MACE-MPA-0 (machine-learned potential) run on Al3B4N6P (space group Imm2, no. 44), under biaxial strain of +2% in the (100) plane finished: strain-induced change in total energy = 10.58 meV/atom, mean biaxial stress (tension positive) = 9.583 GPa